Computed values

When lanthanum incorporated on the barium sublattice (La_Ba) in γ-Ta2Ba4O9 [P6_3/m] (2b (0, 0, 0)) is calculated with r2SCAN with HSE06 band edges (remark: further charges may be stable), the luminescence band width at 300 K for capture of a hole by the defect with charge 0 is 0.68 eV.